Simulation summary

amorphous Al2O3 with fluorine, reconstructed, one impact of a neutral 35 eV Ar atom, θ = 0° from the surface normal, impact parameter b = 1.32 Å (F, height 0.7 Å) and 1.45 Å (Al, depth 0.5 Å), T_slab = 0 K, depth = 0 at the topmost host atom, negative above; r2SCAN molecular dynamics (remark: one trajectory, not a mean; a learned potential made the glass); distance from the projectile to the nearest atom at 32 fs 1.68 Å; distance from the projectile to the nearest atom at 34.8 fs 1.75 Å; distance from the projectile to the nearest atom at 58.1 fs 2.13 Å; distance from the projectile to the nearest atom at 90.7 fs 2.06 Å; distance from the projectile to the nearest atom at 131.7 fs 2.89 Å; distance from the projectile to the nearest atom at 165.2 fs 3.46 Å
a-SiO2 (free OH areal density 1.4 nm⁻²), one impact of a neutral 5 eV F atom, projectile launched perpendicular to the surface, aimed to miss oxygen 0.6 Å deep by 0.34 Å and silicon 1.2 Å deep by 1.46 Å, 0 K substrate, depths taken from the highest host atom, negative above it; r2SCAN molecular dynamics (remark: one trajectory, not a mean; a learned potential made the glass); distance from the projectile to the nearest atom at 87.7 fs 1.94 Å; distance from the projectile to the nearest atom at 120.3 fs 1.83 Å; distance from the projectile to the nearest atom at 160.6 fs 1.69 Å; distance from the projectile to the nearest atom at 199.6 fs 1.69 Å